Calculated properties

According to LDA, cubic Pb4Te3Se [Pm-3m, No. 221] has an energy of mixing from PbSe and PbTe in the Fm-3m structure of 24.87 meV/atom.

At the rev-vdW-DF2 level, cubic Pb4TeSe3 [Pm-3m, No. 221] (remark: doubtful: it includes the strain energy of another functional's geometry) shows an energy of mixing from PbSe and PbTe in the Fm-3m structure of 28.61 meV/atom.

According to PBEsol, Pb2TeSe [P4/mmm] has an energy of mixing from PbSe and PbTe in the Fm-3m structure of 31.60 meV/atom.